First-principles data

- Cu at the (10-13)[1-210] symmetric tilt grain boundary in hcp Ru, substituting on the most compressed Ru site, one solute atom per 0.67 nm²: r²SCAN (remark: this method missed its lab check) segregation energy from a substitutional site in bulk Ru (negative if bound) -0.56 eV